Compound, Case, Theory, Remark, "Stable defect charge at E_F − E_V = 0, with E_V that of a-ZrO2 [e]", Stable charge q with the Fermi energy at the amorphous ZrO2 conduction-band edge [e]
V_O–H complex near the a-ZrO2/a-Al2O3 interface, 5.2 Å into the amorphous Al2O3 from interface 1, hybrid DFT (HSE06), one site in one model; shallow levels aren't counted; the passivant doesn't stay bonded at the defect; a nearby site is lower; a lower state of another sort isn't counted; includes a wider rearrangement of the stack; its depth differs with its charge, 3, -1